formula  space group  case  theory  remark  result
Rh2CoPb  I4/mmm  -  SevenNet-l3i5 (machine-learned potential)  -  elastic modulus C44 58.98 GPa; isotropic Poisson ratio (VRH) 0.380; longitudinal wave velocity of the polycrystalline aggregate 4.147 km s⁻¹; isotropic aggregate VS 1.828 km s⁻¹; Debye temperature (elastic) 245.3 K
PtSbSe  Pmn21  -  WC  doubtful: it includes the strain energy of another functional's geometry  total-energy difference E − E_P213 26.31 meV atom⁻¹
chromium palladium telluride (Cr2PdTe6)  P-31m  under uniaxial strain of +0.5% in the [11-20] direction  r2SCAN+rVV10  -  average volume per atom 26.0 Å3/atom
W3S2Se2Te2  P3m1  -  HSE06+D3  -  average volume per atom 21.3 Å3/atom
Ba3MnBi2O9  P-3m1  -  DFT (PBEsol)  -  net magnetization 0.21 μB/atom
Cu2GaAlTe2Se2  C2  -  DFT (PBEsol)  -  E_form -0.38 eV per atom
MgAl2GeO6  P-3m1  -  r2SCANh  -  calculated lowest direct band-gap energy E_dir 1.514 eV
iridium cobalt nickel silicide (IrCo2Ni2Si10)  R3m  -  DFT (LDA)  -  density of electronic states g(E) within roughly 0.4 eV on either side of the Fermi level 0.223 states/eV per atom
nickel iron oxide (NiFe3O6)  Cmmm  under uniaxial strain of -1.5% in the [001] direction  DFT (r2SCAN)  -  net magnetization 0.52 μB/atom
titanium tantalum nitride (Ti2Ta2N3)  I4/mmm  -  DFT (r2SCAN)  -  density of electronic states g(E) within roughly 0.2 eV on either side of the Fermi level 0.475 states/eV per atom
CdZn4Se3Te2  Cm  -  DFT (PBEsol)  -  effective mass of electrons 0.07 m₀
CaCu2In intermetallic  R-3m  -  DFT (r2SCAN)  -  elastic modulus C13 18.24 GPa; elastic modulus C33 55.82 GPa; elastic modulus C44 16.98 GPa; isotropic Poisson ratio (VRH) 0.279; longitudinal wave velocity of the polycrystalline aggregate 3.972 km s⁻¹; isotropic aggregate VS 2.201 km s⁻¹